Calculated properties

GGA-PBEsol gives Sn₂SO₅ (#12) a hole effective mass (harmonic mean over directions) of 1.293 m_e.
revPBE gives YScGaN₃ (#107) (remark: doubtful) a hole effective mass (harmonic mean over directions) of 0.323 m_e.
GGA-PBE gives PbGe2SiO8 (C2) (-0.5% uniaxial strain along [100]) (remark: doubtful) a hole effective mass (harmonic mean over directions) of 4.417 m_e.
LDA (VWN) gives LuInGa₂O₆ (#146) (remark: doubtful) a hole effective mass (harmonic mean over directions) of 2.512 m_e.
DFT-LDA predicts that SnPbO₂ (#36) has a hole effective mass (harmonic mean over directions) of 1.480 m_e.
GGA-PBE gives B₄SbP₃ (#215) (+2% (110) biaxial strain) a hole effective mass (harmonic mean over directions) of 0.300 m_e, an E_strained − E_unstrained of 11.30 meV/atom and an average in-plane stress (tensile positive) of 6.708 GPa.
PBEsol+D3(BJ) predicts that an atomically thin sheet of aluminium monoselenide has a hole effective mass (harmonic mean over directions) of 0.820 m_e.
GGA-PBE gives Ta2O5 (Cmmm) (+1.5% biaxial strain in the (001) plane) a hole effective mass (harmonic mean over directions) of 2.303 m_e, an E_strained − E_unstrained of 10.06 meV/atom and an average in-plane stress (tensile positive) of 7.667 GPa.
GGA-PBEsol predicts that In₃Al₅N₈ (#8) has a hole effective mass (harmonic mean over directions) of 0.607 m_e.
GGA-PBE predicts that Mg₂TiGeO₆ (#146) (remark: doubtful: the differences between the cells may be largely numerical noise or rounding) has a hole effective mass (harmonic mean over directions) of 1.601 m_e.
GGA-PBE predicts that GeSiO₄ (#14) (uniaxial strain ε = +1% along [001]) has a hole effective mass (harmonic mean over directions) of 1.344 m_e, an E_strained − E_unstrained of 0.741 meV/atom and an applied uniaxial stress (σ > 0 for tension) of 3.008 GPa.
vdW-DF-cx predicts that WMo₃S₈ (#44) has a hole effective mass (harmonic mean over directions) of 0.681 m_e.
GGA-PBE gives KLiNb2O6 (R3) (-2% biaxial strain in the (0001) plane) (remark: doubtful) a hole effective mass (harmonic mean over directions) of 3.211 m_e.
PBE+D3(BJ) gives LiS2O2Cl (Imm2) a hole effective mass (harmonic mean over directions) of 1.538 m_e.
r²SCAN predicts that lead monosulfide (#225) (using the BaS cell parameters) has a hole effective mass (harmonic mean over directions) of 0.277 m_e. When unstrained PbS (halite, Fm-3m) is measured, the hole mass is 0.1 m_e (density-of-states).
r²SCAN gives ruthenium tetraoxide (#15) (remark: doubtful) a hole effective mass (harmonic mean over directions) of 4.441 m_e.
GGA-PBE gives Pb3ZrTi2O9 (P4/mmm) (remark: doubtful) a hole effective mass (harmonic mean over directions) of 1.669 m_e.
WC gives Rb₂TaNbO₆ (#123) (remark: doubtful) a hole effective mass (harmonic mean over directions) of 1.474 m_e.
RPBE predicts that LiInAsCl (#160) (remark: doubtful) has a hole effective mass (harmonic mean over directions) of 0.202 m_e.
r²SCAN gives In₂AlBN₄ (#8) (using the Ga₂AlBN₄ cell parameters) a hole effective mass (harmonic mean over directions) of 1.139 m_e.
DFT-LDA gives LaLuTa₂O₈ (#5) ((100) plane strained biaxially by -3.6%, remaining dimensions unchanged) a hole effective mass (harmonic mean over directions) of 2.336 m_e.
PBE+D3(BJ) gives Ga₂SeS (#186) (uniaxial strain ε = -2% along [11̄00]) a hole effective mass (harmonic mean over directions) of 0.336 m_e, an E_strained − E_unstrained of 2.915 meV/atom and an applied uniaxial stress (σ > 0 for tension) of -1.883 GPa.
r²SCAN predicts that gamma-gallium monoselenide (#160) (+2.4% (0001) biaxial strain) has a hole effective mass (harmonic mean over directions) of 0.250 m_e. Experiment gives GaSe (phase not stated) a hole mass of 0.5 m_e (density-of-states, approximate value, p-type, Hall constant).
r²SCAN predicts that Al₅N₄As (#82) (remark: doubtful) has a hole effective mass (harmonic mean over directions) of 2.003 m_e.